{"compound": "dangling orbital on indium coordinated by two P and one O in the vicinity of the interface that Al2O3 forms with the In-terminated (001) surface of InP", "system": "0.4 Å into the InP from interface 2, the lower cation-terminated (001) face of InP against Al2O3, total charge 0, reaction: In• + H2 → In-H + H", "method": "HISS", "remark": "one path at one site in one model; the released atom ends up bonded, not free; an end point may not be fully relaxed; may include a change elsewhere in the stack; not checked against measurements", "total-energy change from separated reactants to separated products [eV]": 1.75}
{"compound": "threefold-coordinated Ga with a dangling bond, bonded to two As and one O, near the interface of Al2O3 on the Ga-terminated GaAs(001) surface", "system": "0.5 Å into the GaAs from interface 2, the lower cation-terminated (001) face of GaAs against Al2O3, total charge 0, reaction: among the atoms of Ga• + HCl, a step that breaks Ga-As, O-Al, O-Al and O-H and forms Ga-H, Al-O and O-Al", "method": "LC-ωPBE", "remark": "one path at one site in one model; an end point may not be fully relaxed; may include a change elsewhere in the stack; not checked against measurements", "total-energy change from separated reactants to separated products [eV]": 0.60}